Computed values

MoP (P-6m2), dissolved Al, rich limits set by the pure elements or spontaneous vacancies, ignoring other compounds by optB86b-vdW on r²SCAN geometries (remark: the same calculation in r2SCAN missed its lab check; this route is in doubt) -> equilibrium activation energy of diffusion by Mo vacancies, from its most stable site (Mo-rich) 7.83 eV, equilibrium activation energy of diffusion by Mo vacancies, from its most stable site (P-rich) 4.50 eV